First-principles data

With r2SCAN meta-GGA, we obtain for polar orthorhombic (Pca21) Hf0.5Zr0.5O2 with Ba on 3.12% of the cation sites and compensating vacancies on 1.56% of the O sites ((111) layer, -2% biaxial strain, one quasi-random Zr16Hf15BaO63 structure, lowest polarization-inversion path found with no constraint on the path, 32 formula units) (remark: not checked against measurements) a switching barrier of 29.1 meV per formula unit. Calculations on the noncentrosymmetric orthorhombic Pca2₁ polymorph of Hf0.5Zr0.5O2 ((011) thin film, in-plane biaxial strain -3%, one Hf16Zr16O64 quasirandom supercell, homogeneous ferroelectric switching with the path passing through the tetragonal polymorph) with HSE06 on r2SCAN+rVV10 geometries (remark: not checked against measurements) yield a switching barrier of 45.9 meV per formula unit. Calculations on yttrium-doped wurtzite Al0.67Sc0.33N (16.7% of cation sites) ((0001) layer, +3% biaxial strain, one quasi-random Al24Sc16Y8N48 structure, lowest polarization-inversion path found with no constraint on the path, 48 formula units) with HSE06 on r2SCAN+rVV10 geometries (remark: not checked against measurements) yield a switching barrier of 21.9 meV per formula unit. Calculations on Zn,O-codoped wurtzite AlN with 4.17% of the cation sites occupied by Zn and 4.17% of the anion sites by O (σ = 0, Al46Zn2N46O2 SQS (one configuration), homogeneous P reversal, wurtzite → h-BN-like → inverted wurtzite) with DFT-LDA (remark: not checked against measurements) yield a switching barrier of 193.7 meV per formula unit and an energy of the reversed state relative to the start, with the dopants left in place of -0.7 meV per formula unit. With r2SCAN meta-GGA, we obtain for Si,Sn-codoped polar orthorhombic HfO2 (Pca2₁) with 3.12% Si and 3.12% Sn on the cation sites (no applied stress, one quasirandom Hf30SiSnO64 supercell, lowest-energy route found for polarity inversion of 32 f.u., path unconstrained) (remark: not checked against measurements) a switching barrier of 33.6 meV per formula unit. With r2SCAN meta-GGA, we obtain for beryllium- and silicon-codoped wurtzite GaN, with 8.33% and 8.33% of cation sites occupied, respectively (no applied stress, one quasirandom Ga40Be4Si4N48 supercell, lowest-energy route found for polarity inversion of 48 f.u., path unconstrained) (remark: not checked against measurements) a switching barrier of 99.1 meV per formula unit. With r2SCAN meta-GGA, we obtain for polar orthorhombic (Pca21) ZrO2 with N on 3.12% of the anion sites and compensating vacancies on 1.56% of the O sites ((001) film, biaxial strain of 0%, Zr32O61N2 cell, uniform switching in which the structure passes through the tetragonal phase) (remark: not checked against measurements) a switching barrier of 34.3 meV per formula unit, an energy of the reversed state relative to the start, with the dopants left in place of 11.4 meV per formula unit and a spontaneous polarization (half the charge switched along c) of 47.4 μC/cm². Calculations on iron-doped wurtzite AlN (8.33% of cation sites) (σ = 0, Al44Fe4N48 SQS (one configuration), homogeneous P reversal, wurtzite → h-BN-like → inverted wurtzite) with r2SCAN meta-GGA (remark: not checked against measurements; an electronic state is unsure) yield a switching barrier of 224.0 meV per formula unit, an energy of the reversed state relative to the start, with the dopants left in place of 0.0 meV per formula unit and a spontaneous polarization (half the charge switched along c) of 133.9 μC/cm². Calculations on zinc- and titanium-codoped wurtzite Al0.75Sc0.25N, with 8.33% and 8.33% of cation sites occupied, respectively (σ = 0, Al28Sc12Ti4Zn4N48 SQS (one configuration), homogeneous P reversal, wurtzite → h-BN-like → inverted wurtzite) with r2SCAN+rVV10 (remark: not checked against measurements) yield a switching barrier of 77.9 meV per formula unit, an energy of the reversed state relative to the start, with the dopants left in place of 8.6 meV per formula unit and a spontaneous polarization (half the charge switched along c) of 111.9 μC/cm². Calculations on polar orthorhombic (Pca21) ZrO2 with Sr on 6.25% of the cation sites and compensating vacancies on 3.12% of the O sites ((001) layer, -2% biaxial strain, one quasi-random Zr30Sr2O62 structure, lowest polarization-inversion path found with no constraint on the path, 32 formula units) with DFT (PBEsol) (remark: not checked against measurements; the path passes a structure below both polar states) yield a switching barrier of 11.0 meV per formula unit. Calculations on calcium- and silicon-codoped wurtzite AlN, with 16.7% and 16.7% of cation sites occupied, respectively (film orientation (0001), biaxial strain +1%, one Al32Ca8Si8N48 SQS, switching path: uniform, via layered hexagonal) with r2SCAN+rVV10 (remark: not checked against measurements) yield a switching barrier of 425.3 meV per formula unit, an energy of the reversed state relative to the start, with the dopants left in place of -7.3 meV per formula unit and a spontaneous polarization (half the charge switched along c) of 123.1 μC/cm². With r2SCAN+rVV10, we obtain for magnesium- and titanium-codoped wurtzite GaN, with 16.7% and 16.7% of cation sites occupied, respectively ((0001) layer, -2% biaxial strain, one quasi-random Ga32Mg8Ti8N48 structure, lowest polarization-inversion path found with no constraint on the path, 48 formula units) (remark: not checked against measurements) a switching barrier of 103.4 meV per formula unit. With HSE06 on r2SCAN+rVV10 geometries, we obtain for polar orthorhombic (Pca21) ZrO2 with uncompensated vacancies on 1.56% of the O sites ((001) film at -2% biaxial strain, Zr32O63 cell, uniform polarization reversal with the polar and spacer layers swapping roles) (remark: not checked against measurements) a switching barrier of 39.9 meV per formula unit. Calculations on wurtzite Al0.75Sc0.25N:Zr with 6.25% cation-site substitution and 2.08% of cation sites vacant for charge compensation ((0001) layer, +2% biaxial strain, one quasi-random Al32Sc12Zr3N48 structure, lowest polarization-inversion path found with no constraint on the path, 48 formula units) with DFT (PBEsol) (remark: not checked against measurements) yield a switching barrier of 33.3 meV per formula unit. With HSE06 on r2SCAN+rVV10 geometries, we obtain for polar orthorhombic (Pca21) HfO2 with La on 12.5% of the cation sites and compensating vacancies on 3.12% of the O sites ((001) layer, +2% biaxial strain, one quasi-random Hf28La4O62 structure, lowest polarization-inversion path found with no constraint on the path, 32 formula units) (remark: not checked against measurements; the polar phase is strongly distorted) a switching barrier of 90.5 meV per formula unit. Calculations on wurtzite AlN with Ca on 16.7% of the cation sites and Ti on 16.7% of the cation sites ((0001) film at -1% biaxial strain, one quasi-random Al32Ca8Ti8N48 cell, uniform polarization reversal through the layered hexagonal structure) with HSE06 on r2SCAN+rVV10 geometries (remark: not checked against measurements) yield a switching barrier of 405.3 meV per formula unit.